First-principles data

Calculations on CsO2Cl (space group Cmcm, No. 63) with r2SCAN+D4 yield a static dielectric constant of 5.6.